formula; symmetry; system; method; remark; result
La₂Pt₄CuSi₃; C222, #21; In incorporated on the Si sublattice (5-fold site), 1 in 9; SevenNet-0 (machine-learned potential); -; substitution energy 0.83 eV
(110) Sc₃Rh₂Pt surface; P4/mmm, #123; 9.1 Å film; AM05; doubtful; density of states within about 0.2 eV of the Fermi level 0.550 states/eV per atom
(100) YTaGe surface; P4/nmm, #129; 8.0 Å film; HSEsol+SOC; -; calculated band gap 0.00 eV
(100) Ga₂AlN₂P surface; Imm2, #44; 8.5 Å film; DFT (r2SCAN); -; ionization energy 5.63 eV
(001) TaNiGe surface; Pnma, #62; 14.2 Å film; r²SCAN+rVV10; -; surface energy 2.93 J/m²
FeSeS; P2₁3, #198; neutral H interstitial, 24-atom cell, from the pure elements; LAK; doubtful: it includes the strain energy of another functional's geometry; formation energy 2.26 eV
In₆AlPSb₆; P1, #1; Cd incorporated on the In sublattice (site 3 of 3), 1 in 12; PET-OMat-S (machine-learned potential); -; substitution energy 0.39 eV
Ga₂AsSb; Pmn2₁, #31; Al incorporated on the Ga sublattice (site 3 of 4), 1 in 16; vdW-DF2; doubtful: it includes the strain energy of another functional's geometry; substitution energy -0.57 eV
AuNi₃Sn₃; Cm, #8; -; DFT (PBEsol); -; volume 16.9 Å³ per atom
Sr2Pt2Al3GaSi2; C2; -; DFT (LDA); doubtful: it includes the strain energy of another functional's geometry; formation energy -0.80 eV per atom
ScSnSbTe₄; Cm, #8; -; rev-vdW-DF2; -; hole mass (harmonic mean over directions) 0.383 m_e
Pb2CdTe3; P-3m1; neutral Te vacancy (next to 3 Cd and 3 Pb), 24-atom cell; DFT (LDA); -; "net spin moment of the cell 0.000 μB; largest spin moment on one atom 0.000 μB"
(100) MgGa₂GeN₄ surface; I-42m, #121; 11.4 Å film; DFT (PBEsol); -; electron affinity 5.83 eV
Nb4Ir4Ga2BiSb; I-4; -; MACE-MPA-0+D3(BJ) (machine-learned potential); -; "shear modulus (Hill average) 63.64 GPa; Young's modulus (Hill average) 170.7 GPa; highest zone-centre vibration of the computed cell 217.0 cm⁻¹; energy of mixing from Nb2Ir2GaBi and Nb2Ir2GaSb in the I-42d structure -1.489 meV/atom; Poisson's ratio (Hill average) 0.341; longitudinal speed of sound in a polycrystal 4.780 km/s"
CoPt₄Ni₂Cu; P4mm, #99; Pd incorporated on the Ni sublattice (site 2 of 2), 5.56% Pd; DFT (PBEsol); -; "lattice constant a 2.689 Å; lattice constant c 14.44 Å; mean distance from the doped site to its 12 nearest neighbours 2.672 Å; change in volume per atom 0.490 %"
SrMgPd₅P₂; P4/mmm, #123; -; r²SCAN-L; -; density of states within about 0.4 eV of the Fermi level 0.334 states/eV per atom